Calculated properties

[r²SCAN] Zn2HfO4 [C2/m], at 600 K: phonon frequency at 50% of cumulative κ_lat (grain size 100 nm) = 70 1/cm, phonon frequency at 90% of cumulative κ_lat (grain size 100 nm) = 247 1/cm
[r²SCAN+rVV10] ZnMnGa4Se8 [C2], at 600 K: phonon frequency at 50% of cumulative κ_lat (grain size 100 nm) = 43 1/cm, phonon frequency at 90% of cumulative κ_lat (grain size 100 nm) = 84 1/cm